DFT results

When Ta4AlTe8 (F-43m, #216) is calculated with r2SCAN, the atomic volume is 27.1 Å^3/atom.
When Zr4AsTe5 (R-3m, #166) is calculated with r2SCAN, the bulk elastic modulus is 28 GPa.
In the lab, CsSmCdSe3 (Cmcm) shows a band gap of 2.45 eV (single crystal, (001) face). When CsSmCdSe3 (Cmcm) is calculated with HSE06 (remark: 4f levels left out), the calculated minimum direct band gap is 3.01 eV.
When Cu2SiTe2Se (Cmc21, #36) is calculated with r2SCAN, the κ_lat along the a axis at 300 K from the phonon Boltzmann equation in r2SCAN is 4.92 W m⁻¹ K⁻¹, the lattice contribution to the thermal conductivity along b at 300 K (Boltzmann transport, r2SCAN meta-GGA) is 4.84 W m⁻¹ K⁻¹, the lattice thermal conductivity κL in the c direction at 300 K from the phonon BTE with the r2SCAN functional is 5.14 W m⁻¹ K⁻¹, the phonon MFP at 50% of cumulative κL at 300 K from the Boltzmann transport equation with r2SCAN is 120.2 nm, the isotropic average of the lattice thermal conductivity tensor at 300 K without isotopic disorder (phonon Boltzmann equation, r2SCAN meta-GGA) is 5.05 W m⁻¹ K⁻¹ and the four-phonon scattering fraction for heat-carrying modes at 300 K from the Boltzmann transport equation with r2SCAN is 13.1 %.
We ran r2SCAN+rVV10 on Ca10Bi4O3 (I4/mmm) and found that its formation energy per atom is -1.75 eV per atom.
We ran r2SCAN+rVV10 on sulfuryl azide fluoride (Cc, #9) and found that its atomic volume is 13.6 Å^3/atom.
When MnCa4O5 (I4/m, #87) is calculated with r2SCAN+U, the shear modulus is 79 GPa and the elastic modulus is 195 GPa.
We ran r2SCAN on PtMn3Ti4 (Pmmm, #47) and found that its atomic volume is 13.8 Å^3/atom.
We ran r2SCAN on CdCa2SrO4 (Cmmm, #65) and found that its ρ is 4.97 g/cm3 and its E_hull (compound itself excluded from the hull) is 32 meV atom⁻¹.
When CrAlO3 (C2/c, #15) is calculated with r2SCAN+U, the bulk elastic modulus is 171 GPa.
We ran r2SCAN on PaLuO4 (P4/mmm, #123) and found that its κ_lat along the a axis at 300 K from the phonon Boltzmann equation in r2SCAN is 10.92 W m⁻¹ K⁻¹, its lattice contribution to the thermal conductivity along b at 300 K (Boltzmann transport, r2SCAN meta-GGA) is 10.92 W m⁻¹ K⁻¹, its lattice thermal conductivity κL in the c direction at 300 K from the phonon BTE with the r2SCAN functional is 9.30 W m⁻¹ K⁻¹, its phonon MFP at 50% of cumulative κL at 300 K from the Boltzmann transport equation with r2SCAN is 8.6 nm, its isotropic average of the lattice thermal conductivity tensor at 300 K without isotopic disorder (phonon Boltzmann equation, r2SCAN meta-GGA) is 10.39 W m⁻¹ K⁻¹ and its four-phonon scattering fraction for heat-carrying modes at 300 K from the Boltzmann transport equation with r2SCAN is 4.0 %.
When AuY2Te (Cmcm, #63) is calculated with r2SCAN+rVV10, the ρ is 7.90 g/cm3, the E_hull (compound itself excluded from the hull) is 25 meV atom⁻¹, the E_coh is 5.00 eV per atom and the density of states at the Fermi level is 0.48 per eV per atom.
When the (010) surface plane of GaZnAgTe3 (C2221, #20) is calculated with r2SCAN+rVV10, the surface formation energy is 0.46 J m⁻².
We ran r2SCAN on NiHf4P (I422, #97) and found that its calculated energy band gap is 0.00 eV.
When the (001) surface plane of Ba4KO5 (I4/m, #87) is calculated with r2SCAN+rVV10, the surface formation energy is 0.47 J m⁻².
We ran r2SCAN+rVV10 on the (110) surface plane of cubic aluminum monophosphide and found that its ionization energy is 5.97 eV.
When Th4Ce3O14 (C2/m, #12) is calculated with r2SCAN+rVV10, the shear modulus is 87 GPa and the elastic modulus is 228 GPa.
We ran r2SCAN+rVV10 on Y2GeAs (Cmcm, #63) and found that its calculated energy band gap is 0.00 eV.
When Cs2PdBi2 (Cmcm) is calculated with r2SCAN+rVV10, the shear modulus is 8 GPa and the elastic modulus is 21 GPa.
We ran r2SCAN, quasi-harmonic to first order on RhHf3O (Cmcm, #63) and found that its average linear CTE at 300 K (r2SCAN) is 9.2 ×10⁻⁶ K⁻¹, its mean αL (r²SCAN, 300–1000 K) is 9.8 ×10⁻⁶ K⁻¹, its thermodynamic Gruneisen parameter γth at T = 300 K from the r2SCAN meta-GGA is 2.05, its αV BT (300 K, r²SCAN) is 4.93 MPa/K, its linear thermal expansion coefficient along the a axis at 300 K (r2SCAN) is 16.2 ×10⁻⁶ K⁻¹ and its coefficient of thermal expansion αb in the b direction at 300 K calculated with r2SCAN is 10.5 ×10⁻⁶ K⁻¹.
When the (110) surface plane of β-AuTi3 (Pm-3n, #223) is calculated with r2SCAN+rVV10, the work function Φ is 4.03 eV.
We ran Boltzmann equation in r2SCAN on TlFe2Cl6 (P-31m) (temperature: 300) and found that its mean relative phonon linewidth at 300 K (r2SCAN) is 10.7 %.
We ran HSE06 on Ba3As2P (P-62m) (temperature: 300) and found that its κL,c (300 K, BTE, HSE06) is 2.36 W m⁻¹ K⁻¹.
We ran r2SCAN on the (10-11) surface plane of Bi3CaO6 (R-3, #148) (remark: perhaps lowered by a distortion) and found that its surface formation energy is 0.29 J m⁻².